First-principles data

Formula & Space group & Functional & Result \\
\hline
PNbS5 & Pm & GGA-PBE & theoretical density 2.338 g/cm³; average nearest-neighbor distance 2.139 angstrom; a 6.661 angstrom; cell length b 3.511 angstrom; unit cell dimension c 8.694 angstrom; ∠(a, c) of the conventional cell 96.93 degrees \\
Ta3GeSn2 & P3m1 & r²SCAN & theoretical density 10.34 g/cm³; average nearest-neighbor distance 2.702 angstrom; a 4.452 angstrom; unit cell dimension c 7.977 angstrom; mean Ta-site bond distance (CN = 4) 2.719 angstrom \\
Ca1 Cl1 Mo1 Se2 & No. 119 & DFT-LDA & theoretical density 4.376 g/cm³; average nearest-neighbor distance 2.518 angstrom; a 3.870 angstrom; unit cell dimension c 16.69 angstrom; mean Se-site bond distance (CN = 2) 2.371 angstrom \\
Nb$_6$CN$_2$ & P312, trigonal & GGA-PBEsol & theoretical density 8.302 g/cm³; average nearest-neighbor distance 2.149 angstrom; a 5.294 angstrom; unit cell dimension c 4.923 angstrom; mean Nb-site bond distance (CN = 3) 2.153 angstrom \\